{"formula": "MgAu₂ZnAl", "sg": "#156", "case": "neutral aluminum on the magnesium site, cell size N_atoms = 30", "xc": "r2SCAN-L", "density of states within about 0.4 eV of the Fermi level [states/eV per atom]": 0.253}
{"formula": "Na₂ScCrSe₄", "sg": "#10", "case": "neutral sodium vacancy defect (site 2 of 2), 32-atom cell, chemical potentials of the pure elements", "xc": "MACE-MPA-0 (machine-learned potential)", "formation energy [eV]": 2.07}
{"formula": "MoCr4Pt", "sg": "F-43m", "xc": "r2SCAN+SOC", "density of states within about 0.4 eV of the Fermi level [states/eV per atom]": 0.912}
{"formula": "D022 TiAl₃", "case": "mercury dopant on an aluminum site (site 1 of 2), 1 out of 27", "xc": "MACE-MPA-0 (machine-learned potential)", "substitution energy [eV]": 1.35}
{"formula": "Ta4FeRh", "case": "(101) film, about 8 Å thick", "xc": "SG4", "work function [eV]": 4.27}
{"formula": "Ni₃CuAl₄", "sg": "#47", "case": "germanium dopant on an aluminum site (next to 8 Ni), 1 out of 16", "xc": "r2SCAN-L", "remark": "doubtful: it includes the strain energy of another functional's geometry", "substitution energy [eV]": 1.38}
{"formula": "W2SeTe3", "sg": "P21/m", "case": "sheet, 2 layers", "xc": "r2SCAN+rVV10", "ionization potential [eV]": 4.68}
{"formula": "ScAlGeSe", "sg": "#119", "xc": "TPSS", "density of states within about 0.4 eV of the Fermi level [states/eV per atom]": 0.366}
{"formula": "MgScHf(100) slab", "sg": "#129", "case": "d_slab = 9.5 Å", "xc": "r2SCAN meta-GGA", "mean distance to the nearest neighbour [Å]": 3.063, "distance between the film's outermost nuclei [Å]": 8.441, "shortest distance between two atoms [Å]": 2.934}
{"formula": "BaAuIn₂Ge(100) slab", "sg": "#107", "case": "d_slab = 7.0 Å", "xc": "r2SCAN meta-GGA", "calculated band gap [eV]": 0.00}
{"formula": "TiPt₂Se₃Te₃", "sg": "#156", "case": "neutral platinum vacancy defect (next to 3 Se and 3 Te), cell size N_atoms = 36", "xc": "r2SCAN+D3(BJ)", "remark": "doubtful", "density of states within about 0.4 eV of the Fermi level [states/eV per atom]": 0.436, "largest spin moment on one atom [μB]": 0.490}
{"formula": "Be2SSe", "sg": "I-42d", "case": "Br substituting for S, 1 in 8", "xc": "r2SCAN meta-GGA", "substitution energy [eV]": 3.02}
{"formula": "Nb5C4N", "sg": "R-3m", "case": "neutral C vacancy (site 2 of 2), 40-atom cell, from the pure elements", "xc": "r2SCAN+rVV10", "formation energy [eV]": 0.56}
{"formula": "InAlP₂", "sg": "#6", "case": "lead dopant on an indium site (site 3 of 3), 1 out of 6", "measured": "Al0.5In0.5P (alloy, F-43m): smallest direct gap 2.61 eV (film, 6e+17 carriers per cm³, p-type cladding layer in laser structure, photoreflectance)", "xc": "HSE12", "calculated widest gap near the Fermi level [eV]": 0.694, "calculated gap between filled and empty levels [eV]": 0.000}
{"formula": "Zr₄PtGa(100) slab", "sg": "#97", "case": "d_slab = 10.0 Å", "xc": "HSE06 hybrid DFT", "calculated band gap [eV]": 0.00}
{"formula": "RaCa₂As₂(112̄0) slab", "sg": "#164", "case": "d_slab = 4.9 Å", "xc": "r2SCAN meta-GGA", "electron affinity [eV]": 2.09}
{"formula": "Sc₄RhPd₃", "sg": "#123", "case": "nickel dopant on a palladium site (next to 6 Pd and 8 Sc), 1 out of 12", "xc": "HSE06 hybrid DFT", "density of states within about 0.4 eV of the Fermi level [states/eV per atom]": 0.483}
{"formula": "Co₃PdNi₂(112̄0) slab", "sg": "#156", "case": "d_slab = 3.8 Å", "xc": "r2SCAN+rVV10", "calculated band gap [eV]": 0.00}
{"formula": "LaFI2", "sg": "P63/mmc", "case": "sheet, 4 layers", "xc": "TPSS", "ionization potential [eV]": 6.51}
{"formula": "Sc6Se2Te3S", "sg": "C2", "xc": "GGA-PBEsol", "energy of mixing from Sc3SeS2 and Sc3SeTe2 in the Immm structure [meV/atom]": -11.14}
{"formula": "CsTlCu₂Cl₄(100) slab", "sg": "#23", "case": "d_slab = 7.4 Å", "xc": "r2SCAN meta-GGA", "electron affinity [eV]": 2.35}
{"formula": "In₆P₂As₃Sb", "sg": "#1", "case": "selenium dopant on a phosphorus site (site 1 of 2), 1 out of 4", "xc": "r2SCAN+rVV10", "remark": "doubtful", "substitution energy [eV]": -0.11}
{"formula": "In3NP2", "sg": "Cmc21", "case": "(110) surface, 11.5 Å film", "xc": "GGA-PBEsol", "ionization potential [eV]": 5.26}
{"formula": "BaPt₂Au₃", "sg": "#191", "case": "neutral platinum vacancy defect, 36-atom cell, chemical potentials of the pure elements", "xc": "GGA-PBEsol", "formation energy [eV]": 0.30}